Au5Cu4, (001)-oriented film, roughly 7 Å in thickness, outermost Au sites occupied by Ag by PBEsol (remark: doubtful: the result may have an error that comes from the set-up or the analysis) -> nearest-neighbour separation between a substitutional atom and the host film 2.672 angstrom